First-principles data

gaseous BCl3(PMe3), name: trichloro(trimethylphosphine)boron by ωB97X-D3(BJ) → B Hirshfeld charge 0.00 e, Hirshfeld partial charge on each chlorine atom -0.16 e, Hirshfeld charge on the trimethylphosphine ligand 0.49 e
gaseous BF(NH2)2, name: diaminofluoroborane by ωB97X-D3(BJ) → B Hirshfeld charge 0.25 e, F Hirshfeld charge -0.18 e, stockholder (Hirshfeld) charge on each amido group -0.04 e
gaseous B(CH2SiMe3)Cl2⁺, doublet, cation of: dichloro(trimethylsilylmethyl)borane by ωB97X-D3(BJ) → B Hirshfeld charge 0.20 e, Hirshfeld charge on the trimethylsilylmethyl ligand 0.78 e, min. signed Hirshfeld charge on one Cl atom 0.01 e, most positive Hirshfeld charge on a single Cl atom 0.02 e, Hirshfeld spin density on B 0.01, Hirshfeld spin population on the trimethylsilylmethyl ligand 0.98
gaseous BH2(SiH3)⁺, doublet, cation of: (silyl)borane by ωB97X-D3(BJ) → B Hirshfeld charge 0.19 e, stockholder (Hirshfeld) charge on each H atom attached solely to the central B 0.02 e, Hirshfeld charge on SiH3 0.78 e, Hirshfeld spin density on B 0.34, Hirshfeld atomic spin population of each lone hydrogen atom on the central boron 0.02, Hirshfeld spin population (N_α − N_β) of the SiH₃ moiety 0.60
gaseous BCl2(StBu)⁺, doublet, cation of: (tert-butanethiolato)dichloroborane by ωB97X-D3(BJ) → B Hirshfeld charge 0.17 e, Hirshfeld partial charge on each chlorine atom 0.06 e, Hirshfeld charge on the tert-butanethiolato ligand 0.71 e, Hirshfeld spin density on B 0.02, Hirshfeld spin population on each Cl atom 0.03, Hirshfeld spin population on the tert-butanethiolato ligand 0.91
gaseous BMe2(NMe3), name: dimethyl(trimethylamine)boron by ωB97X-D3(BJ) → B Hirshfeld charge -0.06 e, Hirshfeld charge on each CH3 ligand -0.16 e, Hirshfeld charge on the trimethylamine ligand 0.38 e, Hirshfeld spin density on B 0.63, Hirshfeld spin population per CH3 ligand 0.11, Hirshfeld spin population on the trimethylamine ligand 0.16
gaseous B(OH)2, name: dihydroxoboron by ωB97X-D3(BJ) → B Hirshfeld charge 0.15 e, Hirshfeld charge on each OH ligand -0.08 e, Hirshfeld spin density on B 0.77, net Hirshfeld spin on each coordinated OH group 0.12
gaseous BCl2(NH3)⁻, singlet, in loosely held pieces, anion of: amminedichloroboron by ωB97X-D3(BJ) → B Hirshfeld charge -0.31 e, Hirshfeld partial charge on each chlorine atom -0.31 e